First-principles data

reaction Ta((CH3)3CN)(N(CH3)2)* → Ta((CH3)3CN)* + N(CH3)2* on Al-terminated Al3Ta(110) by harmonic transition-state theory on rev-vdW-DF2 (remark: this method missed its lab check on barriers; an earlier saddle may be higher) => log10 of the forward rate constant in s⁻¹ at 200 °C 1.3, log10 of the forward rate constant in s⁻¹ at 300 °C 3.3, log10 of the forward rate constant in s⁻¹ at 400 °C 4.7, log10 of the backward rate constant in site⁻¹ s⁻¹ at 300 °C and unit coverages 9.3
the reaction Ta(NH3)F3* → Ta(NH2)F3* + H* on N-terminated ε-TaN(10-11) by harmonic transition-state theory on RPBE//rev-vdW-DF2 => log10 of the forward rate constant in s⁻¹ at 200 °C 5.5, log10 of the forward rate constant in s⁻¹ at 300 °C 6.8, log10 of the forward rate constant in s⁻¹ at 400 °C 7.7, log10 of the backward rate constant in site⁻¹ s⁻¹ at 300 °C and unit coverages -6.6
splitting of Ru(CH2CHCHCH2)(CO)3* into co-products Ru(CH2CHCHCH2)(CO)2* and CO* on the (0001) face of ruthenium by harmonic transition-state theory on RPBE//rev-vdW-DF2 => log10 of the forward rate constant in s⁻¹ at 200 °C 7.0, log10 of the forward rate constant in s⁻¹ at 300 °C 8.3, log10 of the forward rate constant in s⁻¹ at 400 °C 9.1, log10 of the backward rate constant in site⁻¹ s⁻¹ at 300 °C and unit coverages 4.0, log10 of the fraction of gas-phase collisions with the surface that lead to reaction at 300 °C 0.0
CCH2CH2CH(O)CHC* → CCHCH2CH(O)CHC* + H* on W(110) by harmonic transition-state theory on r²SCAN+rVV10//rev-vdW-DF2 (remark: the same calculation in rev-vdW-DF2 missed its lab check on barriers) => log10 of the forward rate constant in s⁻¹ at 200 °C 10.1, log10 of the forward rate constant in s⁻¹ at 300 °C 10.7, log10 of the forward rate constant in s⁻¹ at 400 °C 11.1, log10 of the backward rate constant in site⁻¹ s⁻¹ at 300 °C and unit coverages 6.8
the reaction CH3C(CH2)C(CH2)CH2* → CH2C(CH2)C(CH2)CH2* + H* on Al-terminated RuAl(100) by harmonic transition-state theory on RPBE//rev-vdW-DF2 (remark: the barrier may be too low, as DFT didn't follow the whole path) => log10 of the forward rate constant in s⁻¹ at 200 °C 3.7, log10 of the forward rate constant in s⁻¹ at 300 °C 5.3, log10 of the forward rate constant in s⁻¹ at 400 °C 6.4, log10 of the backward rate constant in site⁻¹ s⁻¹ at 300 °C and unit coverages 3.2
reaction PtF6* + Si* → PtF5* + SiF* on Si-terminated PtSi(011) (axes b < a < c) by harmonic transition-state theory on rev-vdW-DF2 (remark: this method missed its lab check on barriers; the surface itself rearranges; DFT didn't follow the whole path) => log10 of the site-normalized forward rate constant in s⁻¹ at unit coverages, 200 °C 4.2, log10 of the site-normalized forward rate constant in s⁻¹ at unit coverages, 300 °C 5.6, log10 of the site-normalized forward rate constant in s⁻¹ at unit coverages, 400 °C 6.6, log10 of the backward rate constant in site⁻¹ s⁻¹ at 300 °C and unit coverages -14.4
reaction MoCp2Cl2* + B* → MoCp2Cl* + BCl* on Mo(110) by harmonic transition-state theory on rev-vdW-DF2 (remark: this method missed its lab check on barriers; the barrier may be far too high, as the path may not begin at the reactant's lowest pose) => log10 of the site-normalized forward rate constant in s⁻¹ at unit coverages, 200 °C -4.2, log10 of the site-normalized forward rate constant in s⁻¹ at unit coverages, 300 °C -1.2, log10 of the site-normalized forward rate constant in s⁻¹ at unit coverages, 400 °C 1.0, log10 of the backward rate constant in site⁻¹ s⁻¹ at 300 °C and unit coverages -24.3
surface reaction CHCHCHC_ads → CHCHC_ads + CH_ads at the Al/Sc-terminated (111) surface of Al3Sc by harmonic transition-state theory on r²SCAN+rVV10//rev-vdW-DF2 (remark: the same calculation in rev-vdW-DF2 missed its lab check on barriers; a much lower path may exist) => log10 of the forward rate constant in s⁻¹ at 200 °C -2.2, log10 of the forward rate constant in s⁻¹ at 300 °C 0.5, log10 of the forward rate constant in s⁻¹ at 400 °C 2.4, log10 of the backward rate constant in site⁻¹ s⁻¹ at 300 °C and unit coverages 4.0
the reaction CH3N(CH)CHCHNCH3* → CH3NCHCH* + CH3NCH* on Co/Si-terminated CoSi(100) by harmonic transition-state theory on optB88-vdW//rev-vdW-DF2 (remark: the same calculation in rev-vdW-DF2 missed its lab check on barriers) => log10 of the forward rate constant in s⁻¹ at 200 °C 0.8, log10 of the forward rate constant in s⁻¹ at 300 °C 2.9, log10 of the forward rate constant in s⁻¹ at 400 °C 4.4, log10 of the backward rate constant in site⁻¹ s⁻¹ at 300 °C and unit coverages -0.7
reaction Al(hfac)(CH3)2* → Al(hfac)(CH3)* + CH3* on Rh(111), hfac: hexafluoroacetylacetonate by harmonic transition-state theory on r²SCAN+rVV10//rev-vdW-DF2 (remark: the same calculation in rev-vdW-DF2 missed its lab check on barriers; a bond is so stretched that an adsorbate may be little more than its pieces; the barrier may be far too high, as the path may not begin at the reactant's lowest pose; the path may not begin at the reactant's pose; the slab's lower magnetic state isn't used) => log10 of the forward rate constant in s⁻¹ at 200 °C 8.5, log10 of the forward rate constant in s⁻¹ at 300 °C 9.1, log10 of the forward rate constant in s⁻¹ at 400 °C 9.6
CH3NC(CH3)NCH* → CH3NC(CH3)NC* + H* on Al/Rh-terminated RhAl(110) by harmonic transition-state theory on rev-vdW-DF2 (remark: this method missed its lab check on barriers) => log10 of the forward rate constant in s⁻¹ at 200 °C 4.2, log10 of the forward rate constant in s⁻¹ at 300 °C 5.8, log10 of the forward rate constant in s⁻¹ at 400 °C 6.9, log10 of the backward rate constant in site⁻¹ s⁻¹ at 300 °C and unit coverages 4.2
reaction ZrBr3* → ZrBr2* + Br* on Si-terminated ZrSi2(021) (axes c < a < b) by harmonic transition-state theory on optB88-vdW//rev-vdW-DF2 (remark: the same calculation in rev-vdW-DF2 missed its lab check on barriers) => log10 of the forward rate constant in s⁻¹ at 200 °C 5.4, log10 of the forward rate constant in s⁻¹ at 300 °C 6.7, log10 of the forward rate constant in s⁻¹ at 400 °C 7.6, log10 of the backward rate constant in site⁻¹ s⁻¹ at 300 °C and unit coverages 6.3